First-principles data

[r2SCAN+rVV10] HCl/GeO2(110) (rutile, 5.6 molecules nm⁻² adsorbed on the clean surface), 1.07 nm² cell (remark: sensitive to the slab's thickness): mean atoms-in-molecules (AIM) charge by Bader partitioning for added H with O coordination number 1 = 0.63 e, average H–O bond length of added H bonded to 1 O = 0.993 Å
[r2SCAN+rVV10] initially unpassivated 4H-SiC(11-20) with 22.4 nm⁻² adsorbed O, 1.07 nm² cell (remark: a lower structure may exist; a rebuilt layer, which a real surface needn't reach): mean atoms-in-molecules (AIM) charge by Bader partitioning for added O with Si coordination number 2 = -1.66 e, average O–Si bond length of added O bonded to 2 Si = 1.644 Å
[r2SCAN+rVV10] initially clean NbN(100) with 7.7 nm⁻² N exchanged for O, 0.78 nm² cell (remark: a rebuilt layer, which a real surface needn't reach): mean atoms-in-molecules (AIM) charge by Bader partitioning for added O with Nb coordination number 2 = -1.16 e, average O–Nb bond length of added O bonded to 2 Nb = 1.943 Å
[r2SCAN+rVV10] initially bare Ir(100), after adsorbing 13.6 Br per nm², 1.18 nm² cell (remark: a rebuilt layer, which a real surface needn't reach): mean atoms-in-molecules (AIM) charge by Bader partitioning for added Br with Ir coordination number 2 = -0.20 e, average Br–Ir bond length of added Br bonded to 2 Ir = 2.516 Å
[r2SCAN+rVV10] initially bare ZrN(100), after adsorbing 14.3 O per nm², 0.84 nm² cell (remark: a rebuilt layer, which a real surface needn't reach; the slab may be too thin): mean atoms-in-molecules (AIM) charge by Bader partitioning for added O with Zr coordination number 3 = -1.34 e, average O–Zr bond length of added O bonded to 3 Zr = 2.127 Å
[r2SCAN+rVV10] O-adsorbed Ag(111) (θ = 4.6 O/nm², initially adsorbate-free surface), 0.86 nm² cell (remark: a rebuilt layer, which a real surface needn't reach): mean atoms-in-molecules (AIM) charge by Bader partitioning for added O with Ag coordination number 3 = -0.90 e, average O–Ag bond length of added O bonded to 3 Ag = 2.089 Å